Simulation summary

gaseous InCl3(NMe3), name: trichloro(trimethylamine)indium by G0W0@ωB97X-D3(BJ)//ωB97X-D3(BJ) (remark: not checked against measurements) → binding energy of occupied level 14 (counted from the highest, with levels of like energy grouped) 24.2 eV, binding energy of occupied level 15 (counted from the highest, with levels of like energy grouped) 24.3 eV, binding energy of occupied level 16 (counted from the highest, with levels of like energy grouped) 25.2 eV, binding energy of occupied level 17 (counted from the highest, with levels of like energy grouped) 25.4 eV, binding energy of occupied level 18 (counted from the highest, with levels of like energy grouped) 25.6 eV, binding energy of occupied level 19 (counted from the highest, with levels of like energy grouped) 30.4 eV
chlorine ingress at the (111) face of molybdenum, 1.9 Cl atoms/nm², from its most stable site on the surface to that 2.15 to 4.3 Å deep by rev-vdW-DF2 (remark: not checked against measurements; the saddle leads to a state with a displaced host atom) → overall barrier (without zero-point energy) 8.52 eV, zero-point correction to the barrier 0.03 eV, rate prefactor (300 °C) 3.6e+11 s⁻¹
hexagonal La2O3 (P-3m1), Si on La's site next to interstitial H, charge +1, spin 1/2, about C1 symmetry, nucleus: La with 7 O at 2.32 to 2.86 Å, 3.79 Å from the atom with the most spin by hybrid DFT (HSE06) (remark: hardly checked against measurements for such a metal; this charge is never the stable one; probably depends on the cell's size; the orbital term is left out, and may be large; the isotropic part lacks core polarization) → isotropic ¹³⁹La hyperfine coupling a 84.6 MHz, axial ¹³⁹La hyperfine coupling b (A∥ = a + 2b) 4.59 MHz
Mo-for-Ni substitution at the (101) twin boundary of MnP-structure NiSi, 0.99 solute atoms per nm² by PBEsol + Landauer transport (remark: the same calculation in r2SCAN missed its lab check on pure metals' clean boundaries; a lower structure may exist; what a magnetic solute adds depends strongly on the functional; the functionals differ on the solute's moment; may not be converged; its magnetic state is unsure) → specific resistance added to the clean boundary's 0.12 fΩ m², specific resistance 1.73 fΩ m², mean electron reflection probability 52.2 %, Landauer conductance per area 0.3020 ×10¹⁵ S/m²
a-InGaZnO (In:Ga:Zn = 3:1:1), In atom (bonded to 5 O; 3.10 Å from the defect) at an O vacancy (charge +2; the missing O was bonded to 2 In, 1 Ga and 1 Zn; nearest metals Zn at 2.3 Å, In at 2.5 Å, In at 2.7 Å, Ga at 2.9 Å and In at 3.1 Å) by DFT (r2SCAN) (remark: such values missed their lab check, which had only other elements; a learned potential made the glass) → quadrupole coupling C_Q of ¹¹⁵In 240 MHz, field-gradient asymmetry η 0.22
ferroelectric orthorhombic hafnium(IV) oxide, complex formed by Mg replacing Hf and Mg replacing Hf, charge -1, spin 1/2, about C1 symmetry, nucleus: Hf with 7 O at 2.04 to 2.30 Å, 2.3 Å from the atom with the most spin by PBEsol on HSE06 geometries (remark: this charge is never the stable one; the electron may be partly the host's own) → net spin on the atom (in its Voronoi cell) -0.006 electrons
interstitial O atom in the vicinity of the a-ZrO2/a-Al2O3 interface, 0.9 Å into the amorphous Al2O3 from interface 1, bonded to 2 Al + 1 Zr at charge +2, bonded to 3 Al at charge -2 by hybrid DFT (HSE06) (remark: one site in one model; the defect moves or rebonds away from this site) → net spin moment (charge state +1) 1 μB, length of the O atom's shortest bond, to Al (charge state +1) 1.745 Å, intrinsic atomic orbital (IAO) charge of the O atom (charge state +1) -0.85 e, largest Hirshfeld spin of one atom, on O (charge state +1) 0.72 μB
dizirconium silicide (Zr2Si) (I4/mcm), Zr randomly substituted for Si, 6.2 per 100 lattice sites, or 19% of the Si sites by DFT-PBEsol → density of states at the Fermi level 0.69 states/(eV atom)
niobium(III) nitride (NbN) (P-6m2), vacancy-mediated Zn diffusion, on N's site, paired with a vacancy of N by RPBE on r2SCAN geometries (remark: not checked against measurements) → solute-vacancy binding energy (positive if they attract) 0.56 eV
clean (11-20) surface of AlN, reaction PH3(g) → PH2* + H* (dissociative adsorption; PH2 goes to the Al atom and H to the N atom) at two bonded surface atoms (bare Al and bare N), 1.07 nm² cell by r2SCAN+rVV10 (remark: this method missed its lab check on barriers) → activation barrier (from the adsorbed state) 1.18 eV, transition-state energy (relative to the separated reactants) 0.13 eV, reverse barrier 1.50 eV
zinc-blende InP (F-43m), Rh on In's site, net spin 1 μB at charge +1 and 2 μB at charge 0 by DD-r2SCAN (remark: the spin is unsure) → transition level above valence band (+1/0) 0.55 eV, transition level below conduction band (+1/0) 0.92 eV
α-Al2O3 (R-3c), Bi on Al's site, net spin 1 μB at charge +1 and 0 μB at charge 0 by HISS → mass-weighted displacement ΔQ between the charge states (+1/0) 2.22 amu^½ Å, largest displacement of an atom between the charge states (+1/0) 0.13 Å
indium gallium zinc oxide (InGaZnO4) (P2/m), complex formed by N replacing O and a Zn vacancy, with its cations ordered, on the O site with 2 Ga + 2 Zn neighbours at a mean 1.99 Å, net spin 1 μB at charge +2 and 2 μB at charge +1, in a metastable form at charge +2 by HISS (remark: the same atoms are lower as another defect) → mass-weighted displacement ΔQ between the charge states (+2/+1) 5.68 amu^½ Å, largest displacement of an atom between the charge states (+2/+1) 0.53 Å
amorphous Ga2O3, O atom (bonded to 3 Ga; 3.70 Å from the defect) at interstitial H (charge -1; as H on metal; nearest metals Ga at 1.5 Å, Ga at 2.6 Å, Ga at 2.6 Å, Ga at 2.7 Å and Ga at 3.4 Å) by DFT (r2SCAN) (remark: not checked against measurements; a learned potential made the glass; usually not the lowest form at this charge; without the cell's charged background, about 0.2 eV higher per unit of positive charge; with the core hole its sign may differ) → initial-state O 1s binding-energy shift (relative to its element's mean in the defect-free film) -0.02 eV, initial-state O 1s binding-energy shift (relative to the same atom without the defect) 0.01 eV
a-InGaZnO (In:Ga:Zn = 2:1:3), 90 O atoms, defect-free, quenched sample 7 by DFT (r2SCAN) (remark: not checked against measurements; a learned potential made the glass) → mean initial-state O 1s binding-energy shift (of the 6 bonded to 1 Ga and 2 Zn, relative to the mean of all) -0.21 eV, mean initial-state O 1s binding-energy shift (of the 3 bonded to 2 In and 1 Ga, relative to the mean of all) -0.25 eV, mean initial-state O 1s binding-energy shift (of the 8 bonded to 2 In, 1 Ga and 1 Zn, relative to the mean of all) 0.12 eV, mean initial-state O 1s binding-energy shift (of the 5 bonded to 2 In and 1 Zn, relative to the mean of all) -0.27 eV, mean initial-state O 1s binding-energy shift (of the 13 bonded to 2 In and 2 Zn, relative to the mean of all) 0.12 eV, mean initial-state O 1s binding-energy shift (of the 6 bonded to 3 In and 1 Zn, relative to the mean of all) -0.08 eV
bond-breaking attack by aqueous HF, with H3O⁺ present, on the Ge–O bond of the Ge-silicate model cluster GeF3–OSi(OH)3, 3 further explicit waters, etchant at 1 mol/L, its parts already together, associative path by ωB97M-V/SMD//B3LYP-D4 (remark: this method missed its lab check) → Gibbs energy of the reactant complex relative to the separated reactants (25 °C) 21.2 kJ/mol, Gibbs energy of the first intermediate relative to the separated reactants (adduct, 25 °C) -18.3 kJ/mol, Gibbs energy of the second transition state relative to the separated reactants (Ge-O forms, 25 °C) -1.7 kJ/mol, Gibbs energy of the second intermediate relative to the separated reactants (adduct, 25 °C) -27.1 kJ/mol, Gibbs energy of the third transition state relative to the separated reactants (H transfer, 25 °C) -24.7 kJ/mol, Gibbs energy of the third intermediate relative to the separated reactants (adduct, 25 °C) -31.6 kJ/mol
a shorted capacitor of polar (Pca21) Hf0.5Zr0.5O2 (001) between O-ended IrO2(100) electrodes, 8 cation planes thick, ordered alloy, rutile IrO2 strained to fit the film, abrupt single-domain model, polarization counted from cubic fluorite, with 1 O added for each outermost cation at its top interface, polarized toward the top interface, planes counted from the interface that the polarization points away from by r2SCAN+rVV10 (remark: not checked against measurements) → out-of-plane polar cation-anion offset in cation plane 2 0.32 Å, out-of-plane polar cation-anion offset in cation plane 3 0.34 Å, out-of-plane polar cation-anion offset in cation plane 4 0.34 Å, out-of-plane polar cation-anion offset in cation plane 5 0.35 Å, out-of-plane polar cation-anion offset in cation plane 6 0.37 Å, out-of-plane polar cation-anion offset in cation plane 7 0.39 Å
rock salt AlN with Mg on 25% of the cation sites and V on 12.5% of the cation sites, stress-free, one quasi-random Al30Mg12V6N48 cell by DFT (r2SCAN) (remark: not checked against measurements) → lattice constant a 4.127 Å
4H-SiC with a nitrided SiO2 dielectric on its polar faces, C atom (bonded to 1 H at 1.10 Å and 3 Si at 1.90 to 2.15 Å; 2.2 Å from the defect's centre; 0.9 Å into the amorphous SiO2 from the interface at the Si face (0001) of 4H-SiC) at an O vacancy (charge +1; spin moment 1 μB; 2.0 Å into the amorphous SiO2 from the interface at the Si face (0001) of 4H-SiC) in a stack by PBEsol ΔSCF on HSE06 geometries (remark: atoms' shifts narrowly missed their lab check; one small model of the interface; the mean of any spin-split line; atoms move off their sites; the carrier is trapped on other atoms nearby; includes this model's interface dipole) → core-level C 1s binding-energy shift (relative to the mean line inside the 4H-SiC without the defect) 0.73 eV
elementary step Al(C2H5)3* → Al(C2H5)2* + C2H5* on Al3Sc(111) (Al/Sc termination) precovered with 3.4 N(CH3)2 per nm², 1.16 nm² cell by optB88-vdW//rev-vdW-DF2 (remark: the same calculation in rev-vdW-DF2 missed its lab check on clean surfaces' barriers; the layer rearranges into a higher form than its reference, and a lower one may exist; any barrier to entering the layer is left out) → energy of the transition state relative to the gas-phase reactant 0.08 eV
IrAl (Pm-3m), K migration by the vacancy mechanism, on Al's site, paired with a vacancy of Al by PBEsol on r2SCAN geometries (remark: not checked against measurements; an upper bound; activation energies built on it missed their lab check) → migration barrier (in all three dimensions) 2.23 eV, top of the highest hop in which the guest moves (above the lowest guest-vacancy pair) 1.27 eV
a-InGaZnO (In:Ga:Zn = 3:2:1), In atom (with a share of the trapped electrons; neighbours O at 2.11, 2.18 and 2.21 Å; nearest metal In at 2.88 Å; 1.95 Å from the defect) at an O vacancy holding one H (charge -1; as H on metal; the missing O was bonded to 3 In; nearest metals In at 1.9 Å, In at 2.0 Å, In at 2.4 Å, In at 3.0 Å and Ga at 3.5 Å) by r2SCAN ΔSCF (remark: not checked against measurements; a learned potential made the glass; metals trap two of the electrons, and in HSE06 such forms are almost never as stable as charge +1; without the cell's charged background, about 0.2 eV higher per unit of positive charge) → core-level In 3d binding-energy shift (relative to its element's mean in the defect-free film) -0.17 eV
atomic chlorine on the Ni-terminated (100) surface of δ-Ni2Si (lattice axes b < a < c), precovered with 11.5 H atoms per nm², 1.05 nm² cell by rev-vdW-DF2 (remark: this method missed its lab check on clean surfaces; the layer rearranges into a higher form than its reference, and a lower one may exist) → adsorption energy (negative if bound) -3.04 eV, change in adsorption energy from the clean surface (positive if weaker) 0.52 eV
amorphous Ga-Zn oxide (Ga:Zn = 1:2), O atom (bonded to 2 Ga and 1 Zn; 3.05 Å from the defect) at interstitial H (charge +1; as a hydroxyl; nearest metals Zn at 2.3 Å, Zn at 2.5 Å, Ga at 2.6 Å, Zn at 2.8 Å and Ga at 2.9 Å) by DFT (r2SCAN) (remark: not checked against measurements; a learned potential made the glass; includes a lasting rearrangement of the glass; without the cell's charged background, about 0.2 eV higher per unit of positive charge; with the core hole its sign may differ) → initial-state O 1s binding-energy shift (relative to its element's mean in the defect-free film) 0.06 eV, initial-state O 1s binding-energy shift (relative to the same atom without the defect) -0.01 eV